DFT results

At the r2SCAN+rVV10 level, a Cl atom (in Cl3W; bonded to W, and to Ti of the surface; one of 2 alike) of reacted WCl6 (split into Cl3W (on Si and Ti) and 3 × Cl (on Ti)) on pristine (001) facet of C54-type TiSi2 (adsorbate coverage of 0.64 per nm²) (remark: the thin slab distorts; the surface is metastable, as it has a lower form; other products may be lower) shows a bond length d(Cl-W) of 2.40 Å, a Cl–Ti(surf) bond length of 2.38 Å and a height above the topmost non-hydrogen atom of the adsorbate-free surface of 2.4 Å.